Ge3Si (space group C2/m), neutral Si-on-Ge antisite (next to 4 Ge), under +1% of biaxial strain in the (11-20) plane, 32-atom cell, Si-rich | LDA (remark: doubtful) | E_f 0.10 eV
SnS2, neutral sulfur on the tin site in a sheet, 36-site supercell, μ_Sn at the Sn-rich limit | PBE (remark: doubtful: it includes the strain energy of another functional's geometry) | E_f 2.84 eV
HfZrSi2O8 (space group I-4), neutral hafnium on the silicon site (site 2 of 2), 24-site supercell, all Δμ = 0 relative to the elemental phases | PET-OMat-S+D3(BJ) (machine-learned potential) | E_f -1.02 eV
CaMg14Nb (space group P-6m2), neutral vacancy on the magnesium sublattice (next to 2 Ca and 10 Mg), 48-site supercell, all Δμ = 0 relative to the elemental phases | PBEsol | E_f 0.71 eV
Ga2AlSb3 (space group P3m1), neutral Al vacancy, 24-atom cell, from the pure elements | PBE (remark: doubtful) | E_f 2.07 eV
BaRh2 (space group Fd-3m), neutral C interstitial, 24-atom cell, Ba-rich | rev-vdW-DF2 (remark: doubtful: it includes the strain energy of another functional's geometry) | E_f -1.02 eV
MgZnO2 (space group P3m1), neutral H interstitial, under -1.5% of biaxial strain in the (0001) plane, 36-atom cell, from the pure elements | PET-OMat-S (machine-learned potential) | E_f 1.39 eV
HfAl3 (space group C2/m), neutral vacancy on the aluminum sublattice (site 2 of 3), 32-site supercell, μ_Hf at the Hf-rich limit | PET-OMAD-S (machine-learned potential) | E_f 1.04 eV